Simulation summary

PBEsol gives the (010) surface of monoclinic indium gallium telluride (InGaTe₃) (space group Cc) (thickness t = 19.2 Å) a surface energy of 0.29 J/m². HSE06 predicts that Ni_Fe in cubic V-Fe compound V₃Fe (space group Pm3̄n) (1 in every 8 substituted) has a density of states within about 0.4 eV of the Fermi level of 0.513 states/eV per atom. HSEsol predicts that the (110) tetragonal Mn-Co-Al compound MnCo₃Al₄ surface (space group P4/mmm) (thickness t = 4.0 Å) has a density of states within about 0.2 eV of the Fermi level of 0.244 states/eV per atom and a largest spin moment on one atom of 3.954 μB. PBEsol predicts that the (112̄0) hexagonal Co-Cu-Sn compound CoCuSn₂ surface (space group P6̄m2) (thickness t = 8.0 Å) has a density of states within about 0.2 eV of the Fermi level of 0.848 states/eV per atom, a spin polarisation near the Fermi level of -16.12 % and a largest spin moment on one atom of 1.003 μB. r²SCAN predicts that the (100) orthorhombic Cu-Sn compound Cu₅Sn surface (space group Cmmm) (thickness t = 7.6 Å) has a mean distance to the nearest neighbour of 2.492 Å, a distance between the film's outermost nuclei of 6.294 Å and a shortest distance between two atoms of 2.413 Å. r²SCAN gives V_Pt⁰ (site 2 of 4) in tetragonal hafnium platinum antimonide (Hf₂Pt₉Sb) (space group P4/mmm) (24-atom simulation cell) a density of states within about 0.4 eV of the Fermi level of 0.384 states/eV per atom. PBEsol gives a (101̄0) slab of lanthanum gallium antimonide (La₆GaSb₂) (film thickness ~15 Å, plane indexed on the ordered lattice, Ce replacing the outermost La atoms) (remark: doubtful) a density of states within about 0.2 eV of the Fermi level of 2.071 states/eV per atom. r2SCAN+rVV10 predicts that V_Al⁰ in tetragonal Ru-Cu-Al compound RuCuAl₄ (space group I4/mmm) (24-atom cell, chemical potentials of the pure elements) has a formation energy of 1.36 eV. HSE06 gives the (100) surface of tetragonal zirconium tantalum nitride (ZrTa₂N) (space group P4/nmm) (thickness t = 6.6 Å) a density of states within about 0.2 eV of the Fermi level of 0.559 states/eV per atom. r²SCAN gives the (100) tetragonal Mn₂Zr₂CGe₂ surface (space group I4/mmm) (thickness t = 9.5 Å) a surface energy of 1.81 J/m². HSE12 gives the (100) surface of tetragonal barium indium telluride (BaIn₂Te₄) (space group P4/nbm) (thickness t = 12.7 Å) an electron affinity of 3.90 eV. r²SCAN predicts that the (112̄0) surface of rhombohedral lanthanum ruthenium silicide (La₂RuSi) (space group R3m) (thickness t = 8.4 Å) has a work function of 3.04 eV.